{"formula": "RbAu2PSe4", "sg": "I222", "xc": "r²SCAN", "formation energy [eV atom⁻¹]": -0.4}
{"formula": "Na2ZnSiSe4", "sg": "I-4", "case": "(100) surface, 6.7 Å film", "xc": "HISS", "electron affinity χ [eV]": 3.0}
{"formula": "BaMnAs2O8", "sg": "C2/m, no. 12", "case": "(100) surface, 12.1 Å thick film", "xc": "r²SCAN", "remark": "not the ground state", "valence band maximum below the vacuum level [eV]": 6.9}
{"formula": "orthorhombic SrCuO2", "case": "In_{Sr} defect, on 1 of 8 sublattice sites", "xc": "optB88-vdW", "remark": "doubtful: it includes the strain energy of another functional's geometry", "substitutional energy [eV]": 4.4}
{"formula": "TaNb5Mo6", "sg": "Immm", "xc": "PBEsol", "average volume per atom [Å^3/atom]": 16}
{"formula": "Ag2SnSTe2", "sg": "Cmc21", "xc": "HSE06", "length of lattice vector a [Å]": 13.53, "b-axis length [Å]": 7.602, "c-axis lattice parameter [Å]": 7.098, "ρ_calc [g/cm3]": 5.658, "avg. NN distance r_NN [Å]": 2.603, "shortest interatomic distance d_min [Å]": 2.504}
{"formula": "AgRh5Se8", "sg": "I-4m2, no. 119", "case": "neutral Vac_{Rh} defect (4-fold site), supercell size: 28 atoms", "xc": "HISS", "density of states within about 0.4 eV of the Fermi energy [states/eV per atom]": 0.344}
{"formula": "PdNb2S4Se2", "sg": "C2/m", "xc": "HSE06+D3(BJ)", "density of states within about 0.2 eV of the Fermi energy [states/eV per atom]": 0.143}